Calculated properties

We ran r²SCAN with half a core hole on an O atom (neighbours Ga at 1.86 Å (which has 5 O), Ga at 1.87 Å (3 O), Zn at 1.95 Å (5 O); 3.23 Å from the defect) at an O vacancy (charge 0; the missing O was bonded to 1 In, 2 Ga and 1 Zn; nearest metals Ga at 1.5 Å, Zn at 1.7 Å, Ga at 2.4 Å, In at 2.5 Å and In at 3.5 Å) in a-InGaZnO4 (cooling rate 270 K/ps) (broadening = 1 eV, energy calibrated to expt. ZnO peak) (remark: such values missed their lab check; a learned potential made the glass) and found that its photon energy at which the O K-edge absorption cross section first reaches 0.25 Mb is 532.44 eV, its center of mass of the O K-edge XAS spectrum between 528 and 548 eV is 539.01 eV, its O K-edge XANES peak energy (peak 1 of 2) is 535.4 eV and its photon energy of O K-edge absorption peak 2 of 2 is 539.6 eV.

We ran r²SCAN with a full core hole on an O atom (neighbours Ga at 1.95 Å (which has 5 O), In at 2.08 Å (5 O), In at 2.27 Å (6 O), In at 2.39 Å (6 O)) in amorphous indium-gallium oxide (1:1 In:Ga) (undefected host, quenched structure no. 2, broadening width 1 eV, energies corrected to reproduce the experimental peak in ZnO) (remark: such values missed their lab check; a learned potential made the glass) and found that its photon energy at which the O K-edge absorption cross section first reaches 0.25 Mb is 531.98 eV, its center of mass of the O K-edge XAS spectrum between 528 and 548 eV is 538.10 eV, its O K-edge XANES peak energy (peak 1 of 3) is 534.7 eV, its photon energy of O K-edge absorption peak 2 of 3 is 537.8 eV and its hν at O K-edge XAS peak 3 of 3 is 540.5 eV.

We ran LAK with a full core hole on r²SCAN geometries on an O atom (neighbours In at 2.10 Å (which has 5 O), In at 2.12 Å (5 O), In at 2.12 Å (5 O), In at 2.52 Å (6 O); 2.74 Å from the defect) at an O vacancy (charge +2; the missing O was bonded to 3 In and 1 Zn; nearest metals In at 2.3 Å, In at 2.4 Å, In at 2.4 Å, Zn at 2.7 Å and Ga at 3.6 Å) in amorphous In-Ga-Zn oxide (In:Ga:Zn = 4:1:1) (1 eV broadening, energy scale calibrated to ZnO's measured peak) (remark: such values missed their lab check; a learned potential made the glass; includes a lasting rearrangement of the glass) and found that its photon energy at which the O K-edge absorption cross section first reaches 0.25 Mb is 531.00 eV, its center of mass of the O K-edge XAS spectrum between 528 and 548 eV is 538.25 eV, its O K-edge XANES peak energy (peak 1 of 3) is 533.2 eV, its photon energy of O K-edge absorption peak 2 of 3 is 538.8 eV and its hν at O K-edge XAS peak 3 of 3 is 542.4 eV.

When an O atom (of a hydroxyl; neighbours In at 2.23 Å (which has 6 O), In at 2.28 Å (6 O), In at 2.38 Å (6 O), In at 2.58 Å (6 O); H at 0.970 Å; 0.97 Å from the defect) at interstitial H (charge +1; as a hydroxyl; nearest metals In at 2.5 Å, In at 2.5 Å, In at 2.6 Å, In at 2.7 Å and In at 2.8 Å) in In2O3 in the amorphous state (broadening = 1 eV, energy calibrated to expt. ZnO peak) is calculated with r²SCAN with half a core hole (remark: such values missed their lab check; a learned potential made the glass), the photon energy at which the O K-edge absorption cross section first reaches 0.25 Mb is 533.42 eV, the center of mass of the O K-edge XAS spectrum between 528 and 548 eV is 539.82 eV, the O K-edge XANES peak energy (peak 1 of 2) is 535.1 eV and the photon energy of O K-edge absorption peak 2 of 2 is 540.1 eV.

When an O atom (neighbours Ga at 1.90 Å (which has 4 O), Zn at 2.02 Å (5 O), Zn at 2.07 Å (4 O), Zn at 2.10 Å (5 O); 3.96 Å from the defect) at an O vacancy (charge 0; the missing O was bonded to 1 In, 1 Ga and 1 Zn; nearest metals Ga at 1.4 Å, Zn at 1.5 Å, In at 2.8 Å, Ga at 3.3 Å and Zn at 3.5 Å) in amorphous In-Ga-Zn oxide (In:Ga:Zn = 1:1:4) (1 eV broadening, energy scale calibrated to ZnO's measured peak) is calculated with r²SCAN with half a core hole (remark: such values missed their lab check; a learned potential made the glass), the photon energy at which the O K-edge absorption cross section first reaches 0.25 Mb is 532.18 eV, the center of mass of the O K-edge XAS spectrum between 528 and 548 eV is 538.74 eV, the O K-edge XANES peak energy (peak 1 of 2) is 534.8 eV and the photon energy of O K-edge absorption peak 2 of 2 is 537.9 eV.

We ran LAK with a full core hole on r²SCAN geometries on an O atom (neighbours Zn at 2.02 Å (which has 4 O), In at 2.15 Å (5 O), In at 2.15 Å (6 O), In at 2.17 Å (5 O)) in amorphous mixed oxide of indium, gallium and zinc in the atomic proportions 1:1:2 (undefected host, quenched structure no. 2, broadening width 1 eV, energies corrected to reproduce the experimental peak in ZnO) (remark: such values missed their lab check; a learned potential made the glass) and found that its photon energy at which the O K-edge absorption cross section first reaches 0.25 Mb is 531.79 eV, its center of mass of the O K-edge XAS spectrum between 528 and 548 eV is 538.41 eV, its O K-edge XANES peak energy (peak 1 of 3) is 533.4 eV, its photon energy of O K-edge absorption peak 2 of 3 is 536.8 eV and its hν at O K-edge XAS peak 3 of 3 is 539.0 eV.